MACE-MPA-0 (machine-learned potential) run on Ni₂RhFe (#156) finished: lowest optical phonon frequency at Γ (imaginary shown as negative) = 89.58 1/cm
r2SCAN run on zinc metasilicate (#12), [010] axis strained by +3%, remaining dimensions unchanged finished: lowest optical phonon frequency at Γ (imaginary shown as negative) = 76.57 1/cm